Calculated properties

gas-phase dissociative electron attachment e⁻ + SeEt2 → SeEt + C2H5⁻; B2GP-PLYP-D3(BJ)//ωB97X-D3(BJ) (remark: not checked against measurements); thermodynamic energy threshold E<sub>thr</sub> at 0 K: 2.86 eV
β-Si<sub>3</sub>N<sub>4</sub>(0001) (NH<sub>2</sub>: 6.0 nm⁻², NH: 6.0 nm⁻²), etch step (*N)2(*NH)SiF + H2O(g) → (*N)2SiF(OH)···*NH2 (H2O adding across the Si-N back bond (to *NH); biaxially strained by +4%), lateral cell size: 1.62 nm²; HSE06-D3(BJ)//r2SCAN+rVV10 with a CCSD(T) cluster correction (remark: r2SCAN+rVV10 missed its lab check on barriers); E<sub>a</sub> (from the adsorbed state): 1.70 eV; TS energy relative to isolated reactants: 1.31 eV; E<sub>a</sub>,rev: 0.73 eV
interstitial O near the interface of amorphous Al2O3 on amorphous InGaZnO4, 1.5 Å into the amorphous InGaZnO4 from interface 1, bonded to 1 O at charge +2, bonded to 1 Al + 1 Ga at charge -2; hybrid DFT (HSE06) (remark: one site in one model; one charge is only metastable; the glass itself may hold the carrier; includes a wider rearrangement of the stack; the defect moves or rebonds away from this site; not converged with the cell's size; its depth differs with its charge; this method missed its lab check); (-1/-2) charge transition level above the a-InGaZnO<sub>4</sub> VBM: -0.29 eV; E<sub>c</sub> − E(-1/-2), amorphous InGaZnO<sub>4</sub>: 2.92 eV; (-1/-2) charge transition level above the a-Al<sub>2</sub>O<sub>3</sub> VBM: -0.69 eV; E<sub>c</sub> − E(-1/-2), amorphous Al<sub>2</sub>O<sub>3</sub>: 6.13 eV
(111) SrTiO<sub>3</sub>/SrZrO<sub>3</sub> perovskite SL, layers alternately 2 and 2 cation planes thick, stress-free, Pc space group; r2SCAN+rVV10 (remark: not checked against measurements); VBM O fraction: 0.96; Ti-projected weight of the conduction band edge: 0.82; Zr-projected weight of the conduction band edge: 0.10
a free-standing (100) film of 8 cation layers cut from cubic (Fm-3m) HfO2, bare, held to its symmetry; r2SCAN on r2SCAN+rVV10 geometries (remark: not checked against measurements; keeps its phase only while its symmetry is held); specific surface energy (mean of both faces): 2.69 J m⁻²; energy measured from that of the bulk P21/c monoclinic structure: 766.2 meV per cation; size of the vacuum-level shift from one face to the other: 0.00 eV
gaseous Ir(CO)(PH3), name: carbonyl(phosphine)iridium; ωB97M-V//ωB97X-D3(BJ) (remark: not checked against measurements; includes a large, rough spin-orbit shift); adiabatic ionisation potential (AIP): 7.69 eV
gaseous C2F5I, name: pentafluoroiodoethane; ωB97M-V without VV10//ωB97X-D3(BJ) (remark: not checked against measurements); average static electronic dipole polarizability: 9.48 Å^3
an adlayer of NO on Ru(0001), 1.02 nm² cell; rev-vdW-DF2 (remark: lies above a mixture of thinner and denser layers in rev-vdW-DF2); average adsorption energy per adsorbate at a coverage of 5.9 nm⁻² (negative if bound): -2.68 eV
Rh (elemental rhodium) (Fm-3m), vacancy-assisted Ti migration, occupying the Rh lattice site, associated with a missing Rh atom; PBEsol on r2SCAN geometries (remark: the same calculation in r2SCAN missed its lab check on differences between solutes); activation energy for diffusion including vacancy formation, thermal equilibrium vacancies: 4.21 eV; diffusion activation energy at constant vacancy concentration: 2.04 eV
S at the symmetric Σ9 (114)[1-10] tilt GB in Mo (bcc), interstitial, 2.37 solute atoms/nm²; PBEsol + Landauer transport (remark: the same calculation in r2SCAN missed its lab check on pure metals' clean boundaries; may not be converged); ΔRA relative to the clean boundary: 0.135 fΩ m²; specific resistance: 0.974 fΩ m²; mean reflection coefficient for electrons: 55.2 %; Landauer conductance divided by cross-sectional area: 0.5670 ×10¹⁵ S/m²
SF<sub>6</sub> on hydroxylated anatase TiO<sub>2</sub>(001) with 4.7 terminal OH per nm², adsorbed as the whole molecule, 0.78 per square nanometre; rev-vdW-DF2//r2SCAN+rVV10 (remark: not checked against measurements; the real surface's reconstruction is left out); adsorption energy (negative if bound): -0.21 eV
amorphous SiO2 with 4.1 OH per nm², C atom (in C12H14Hf; bonded to H, 2 C and Hf; one of 8 alike) of the adsorbed product of the step O-H* + O-Hf(MeCp)2(OMe)* → (O)2Hf(MeCp)2* + MeOH (earlier: Hf(MeCp)2Me(OMe) binds at O-H and loses Me as CH4), coverage 0.69 per nm²; PBEsol ΔSCF on r2SCAN+rVV10 geometries (remark: not checked against measurements; one small patch, and a learned potential made the glass; the surface is metastable, as it has a lower form; the product may have lower forms); core-level C 1s binding-energy shift (relative to C bonded to H, 2 C and Hf in gaseous Hf(MeCp)2Me(OMe), 1.42, 1.42 and 2.50 Å from its heavy neighbours): 0.35 eV
OH-terminated α-Al<sub>2</sub>O<sub>3</sub>(0001) with a bridging-OH coverage of 15.3 per nm², reaction O-H* + O-Zr(NMe2)3* → (O)2Zr(NMe2)2* + HNMe2 (later ligand exchange; following O-H* + Zr(NMe2)4 → O-Zr(NMe2)3* + HNMe2; the grafted Zr is bonded to one O and two OH of the surface), 1.37 nm² simulation cell; HSE06-D3(BJ)//r2SCAN+rVV10 (remark: not checked against measurements); reaction energy ΔE<sub>r</sub> to the isolated products: 0.68 eV; E<sub>rxn</sub> to the isolated products, best site sampled: 0.16 eV; reaction energy, final state = products on the surface before desorption: -0.08 eV; product desorption energy: 0.77 eV
CH2 adsorbed on Si-terminated tetragonal MoSi2(112); RPBE//rev-vdW-DF2 (remark: the same calculation in rev-vdW-DF2 missed its lab check); formation energy relative to CH<sub>4</sub>(g) and H<sub>2</sub>(g): 0.97 eV
amorphous InGaZnO4, O atom (neighbours Ga at 1.89 Å (which has 4 O), Zn at 2.01 Å (4 O), Zn at 2.11 Å (4 O), In at 2.17 Å (5 O); 2.4 Å from the defect) at an O vacancy holding one H (charge +1; as H on metal; the missing O was bonded to 2 In and 1 Zn; nearest metals In at 2.1 Å, In at 2.1 Å, Zn at 2.3 Å, Ga at 2.9 Å and Zn at 3.1 Å); r2SCAN ΔSCF (remark: not checked against measurements; a learned potential made the glass; the structure isn't a minimum in HSE06; without the cell's charged background, about 0.2 eV higher per unit of positive charge); ΔBE(O 1s) relative to the O mean in the defect-free film: 0.64 eV
a regular Si-Si bond with added H near the interface of SiO2 on Si(001), 0.2 Å into the amorphous SiO2 from interface 2; TASK (remark: one site in one model; a metastable level in HSE06; the passivant doesn't stay bonded at the defect; the defect moves or rebonds away from this site; the same calculation in HSE06 missed its lab check); +1/0 trap level above the silicon valence band edge: 0.54 eV; 0/-1 trap level above the silicon valence band edge: 0.58 eV
RuAl (ruthenium monoaluminide) (Pm-3m), substrate-free layer, 1.9 nm thick, parallel to the (110) plane, 9-atomic-layer slab, ordered O adsorption on the top side at 7.9 × 10¹⁴ atoms/cm², conduction along [001] at 300 K, site-projected within atomic spheres; DFT (r2SCAN) (remark: magnetic here, unlike the bulk, perhaps spuriously; functionals differ widely on its moments); fraction of the ballistic conductance carried by the adsorbed O atoms: 0.6 %; proportion of the total ballistic conductance G<sub>bal</sub> on the Al and Ru atoms of plane 1 from the top: 10.7 %; proportion of the total ballistic conductance G<sub>bal</sub> on the Al and Ru atoms of plane 2 from the top: 10.9 %; proportion of the total ballistic conductance G<sub>bal</sub> on the Al and Ru atoms of plane 3 from the top: 8.8 %; proportion of the total ballistic conductance G<sub>bal</sub> on the Al and Ru atoms of plane 4 from the top: 12.2 %; proportion of the total ballistic conductance G<sub>bal</sub> on the Al and Ru atoms of plane 5 from the top: 11.6 %
Ca-substituted perovskite SrTiO<sub>3</sub> (4 Ca on Sr sites per 8 formula units), one SQS realization, (111) film biaxially strained by 0%, symmetry P1; DFT (LDA) (remark: not checked against measurements; the perovskite cell's tilts and polarity may come from its cation order); E(strained) − E(stress-free): 1.5 meV per formula unit
fluorinated rutile SnO<sub>2</sub> (110) facet with 9.3 × 10¹⁴ F atoms/cm², ligand transfer F* + BCl3 → Cl* + BFCl2, which hands Cl to a top Sn atom (originally bonded to 5 O and 1 F), in-plane supercell area: 1.29 nm2; r2SCAN+rVV10 (remark: not checked against measurements; sensitive to the slab's thickness); adsorption energy E<sub>ads</sub> prior to reaction, with negative values for exothermic adsorption: -0.42 eV; overall reaction energy, separated reactants to separated products: -0.83 eV; energy of reaction from the isolated reactants to the adsorbed products, without desorption: -1.14 eV; E<sub>des</sub> of the gaseous product: 0.31 eV
amorphous phase of In-Ga-Zn-O with 4:1:1 cation stoichiometry, O atom (neighbours Zn at 1.91 Å (which has 4 O), In at 2.17 Å (6 O), In at 2.21 Å (6 O), In at 2.23 Å (6 O); 2.35 Å from the defect) at interstitial H (charge 0; as H on metal; nearest metals Zn at 2.0 Å, In at 2.2 Å, Zn at 2.6 Å, In at 2.8 Å and In at 3.1 Å); LAK on r2SCAN geometries (remark: a learned potential made the glass; the structure isn't a minimum in HSE06; this form is never the stable one in HSE06); s-like net spin within the atom's PAW radius: 0.004 electrons; α minus β p-electron population in the atom's PAW sphere: 0.071 electrons
clean Cu(100), surface Cu atom (bonded to 8 Cu, and to Mo of the adsorbate; level with the adsorbate-free surface's top heavy atom) beside reacted MoO2Cl2 (split into ClMoO2 (on Cu) and Cl (on Cu)), surface coverage 0.99 nm⁻²; RPBE ΔSCF on r2SCAN+rVV10 geometries (remark: its lab check passed, but had no case like this; other products may be lower); E<sub>B</sub>(Cu 2p3/2) (E<sub>F</sub> = 0, calibrated to one experimental line): 932.89 eV; Cu 2p3/2 BE shift from the substrate signal: 0.08 eV
amorphous Ga-Zn oxide (Ga:Zn = 5:1), O atom (bonded to 3 Ga at 1.85 to 1.88 Å), defect-free, quenched sample 2; LAK on r2SCAN geometries (remark: such values missed their lab check; a learned potential made the glass); C_Q(¹⁷O): 5.53 MHz
clean Al(111), Cl atom (bonded to Al of the surface) of the adsorbed product of the step MoOCl4 → MoOCl3* + Cl*, surface coverage 0.91 nm⁻²; r2SCAN+rVV10 (remark: the product may have lower forms); distance from adsorbate Cl to the bonded surface Al atom: 2.19 Å; height above the topmost non-hydrogen atom of the adsorbate-free surface: 2.4 Å
O vacancy near the interface of SiO<sub>2</sub> on polar 4H-SiC surfaces, 4H-SiC(000-1)/a-SiO<sub>2</sub>, C face, interface 2, 2.5 Å into a-SiO<sub>2</sub>, site coordinated by 2 Si; HISS (remark: one site in one model; the same calculation in HSE06 missed its lab check); U_eff = E(q+1) + E(q−1) − 2E(q) at q = +1: -0.99 eV; U_eff = E(q+1) + E(q−1) − 2E(q) at q = 0: 3.85 eV; U_eff = E(q+1) + E(q−1) − 2E(q) at q = -1: 0.56 eV